Q: What does r2SCAN meta-GGA give for ScNbRh6 (P-6m2)?
A: The CIE L* is 83, the color coordinate a* is -2, the CIELAB yellow-blue coordinate b* is -2 and the CIE 1976 a,b chroma is 3.

Task: estimate the r2SCAN+rVV10 result for Bi4SiTe7 (P-3m1).
Answer: 5p-projected electron count per Te site in the occupied bands 4.3 and Te 5p-band center vs. VBM (occupied states) -2.47 eV

Q: What does r2SCAN+rVV10 give for C10H11N3O (Cc)?
A: The shear modulus is 6.4 GPa, the E is 16.4 GPa, the Poisson's ratio (μ) is 0.29, the density ρ is 1.35 g cm⁻³, the K is 10.3 GPa and the universal anisotropy index (5G_V/GR + KV/KR − 6) is 2.4.

Task: estimate the r2SCAN meta-GGA result for Ra2AcTaO6 (C2/m).
Answer: average volume of radium atoms by Bader partitioning 27.2 Å^3, average volume of actinium atoms by Bader partitioning 20.6 Å^3, average volume of tantalum atoms by Bader partitioning 9.0 Å^3 and average volume of oxygen atoms by Bader partitioning 14.9 Å^3

Q: What does r2SCAN with spin–orbit coupling give for Mg3CdCl8 (R-3m)?
A: The SOC-induced valence-band spin splitting is 0.00 meV, the spin-splitting parameter α of the valence band is 0.00 eV Å, the spin splitting ΔCB is 0.00 meV and the conduction-band spin-splitting coefficient α is 0.00 eV Å.

Q: What does r2SCAN meta-GGA give for Zn3MnSe4 (P-43m)?
A: The shear modulus is 24.9 GPa, the E is 65.8 GPa, the Poisson's ratio (μ) is 0.32, the density ρ is 5.03 g cm⁻³, the K is 61.5 GPa and the universal anisotropy index (5G_V/GR + KV/KR − 6) is 0.78.

Q: What does r2SCAN meta-GGA give for Ba6Sr2NiRh (Fm-3m)?
A: The electric field gradient Vzz at Rh is 0.00 ×10²¹ V/m².

Q: What does r2SCAN meta-GGA give for KAmMo2O8 (C2/c)?
A: The calculated Eg (direct) is 0.69 eV and the calculated band gap with SOC is 0.38 eV.